DFT results

We ran r2SCAN on Ni-doped Σ11 (113)[1-10] symmetric tilt grain boundary in bcc Mo (substituting for Mo 1.1 Å from the boundary plane, one solute atom per 0.99 nm²) (remark: this method missed its lab check) and found that its solute segregation energy, referenced to a substitutional site in bulk Mo (negative values favour segregation) is -0.96 eV.